DFT results

rock-salt MgO, Li_Mg, charge +1, spin 1, about Cs symmetry, nucleus: Mg with 6 O at 2.01 to 2.23 Å, 2.23 Å from the atom with the most spin, mean of 2 alike by r2SCAN on HSE06 geometries (remark: HSE06, which gave the structure, may spread the hole too far; the isotropic part lacks core polarization) → isotropic hyperfine constant a(²⁵Mg) 1.81 MHz, b(²⁵Mg) = (A∥ − a)/2 -0.21 MHz